Within DFT-PBEsol, a (11-20)-oriented surface of aluminum titanium molybdenum nitride AlTiMo3N6 (P6_322, no. 182) is found to have a surface energy per unit area of 2.30 J/m2.

Hf2Ta2B2C3 (P-3m1) was studied in DFT-r2SCAN, where its net spin moment equals 0.00 μ_B/atom.

As measured, Zn3N2 (cubic D5_3 type, Ia-3) has a formation enthalpy of -22.2 kJ/mol (298 K). Within DFT-r2SCAN, the zinc nitride Zn3N2 (P4_2/nmc, no. 137) (non-spin-polarized) is found to have a formation energy from the elements of -0.03 eV/atom.

Within DFT-r2SCAN, the (11-24) surface of WCo3 (P-6m2) is found to have a surface energy per unit area of 2.26 J/m2.

Within DFT-r2SCAN, the Zr-Mn compound Zr6Mn7 (C2/m, no. 12) (remark: the magnetic order is undecided) is found to have a site magnetic moment (max.) of 3.38 μ_B, a saturation magnetisation μ_0M_s of 0.34 T and a magnitude of the spin polarization at the Fermi level of 10 %.

Experimentally, LiInTe2 (I-42d) has a band gap of 1.5 eV (tetragonal, direct). chalcopyrite LiInTe2 (light: 520, lifetime: 1, gap: HSE06, bands: semilocal) was studied in HSE06, with r²SCAN's spin-orbit correction, where its computed absorber band gap in the cell equals 2.06 eV.

Within DFT-r2SCAN, Tl4TiO4 (P21/m) is found to have a volume of 22.3 Å³ per atom.

Sc2ZrFe2Ru4Sb3 (I4/mmm, no. 139) (double counting: fixed, bands: r2scan, kelvin: 600) was studied in r²SCAN+DMFT at 600 K with a fixed double counting, paramagnetic, where its E_g (DMFT, paramagnetic) equals 0.0 eV, its largest long-lived local moment of the paramagnet along a single axis from dynamical mean-field theory equals 0.73 μ_B and its largest instantaneous local magnetic moment along one axis from DMFT equals 1.72 μ_B.

Within r²SCAN+rVV10, the lanthanum niobium oxide La2NbO4 (I4/m, no. 87) is found to have a volume of 16.7 Å³ per atom.

the scandium molybdenum silicide Sc2Mo3Si4 (Pnma, no. 62) was studied in DFT-r2SCAN, where its volume equals 15.5 Å³ per atom.

A (11-20)-oriented surface of Y-Mn-Ni compound Y2Mn3Ni (R-3m, no. 166) was studied in DFT-r2SCAN, where its surface energy per unit area equals 1.39 J/m2.

Within r²SCAN+rVV10, Cu4OI2 (Cm, no. 8) is found to have a net spin moment of 0.00 μ_B/atom.